Calculated properties

Crystal & Symmetry & Functional & Enthalpy of mixing ΔH$_{mix}$ from the Pca21 end members GeO and SnO [meV per atom] & max. Γ phonon freq. (computed cell) [cm⁻¹] \\
\hline
monoclinic ordered Sn$_{0.5}$Ge$_{0.5}$O & Pc & DFT (LDA) & -8.427 & 556.5 \\